Calculated properties

compound & symmetry & system & theory & remark & result \\
\hline
Ra2LaMoO6 & Fm-3m & -1% biaxial strain in the (001) plane & r²SCAN+SOC & - & density of states within about 0.2 eV of the Fermi level 0.413 states/eV per atom; energy relative to the unstrained cell 3.042 meV/atom; mean in-plane stress, positive in tension -3.021 GPa \\
orthorhombic Mo$_3$Nb$_4$Pt & Pmmm & +1.5% equibiaxial strain in (001) & GGA-PBEsol & without LO-TO splitting & highest zone-center phonon frequency 248 cm⁻¹ \\
trigonal H$_6$Li$_2$O$_6$Pt & P$\bar{3}$ & (0001) biaxial strain, ε$_∥$ = -2.25%, ε$_⊥$ = 0 & rVV10 & - & energy relative to the unstrained cell 3.374 meV/atom; mean in-plane stress, positive in tension -3.382 GPa \\
CuPF6 & Fm-3m & - & GGA-PBEsol & - & density 3.098 g/cm³; mean distance to the nearest neighbour 1.704 Å; lattice constant a 7.646 Å; mean distance from the Cu site to its 6 nearest neighbours 2.188 Å \\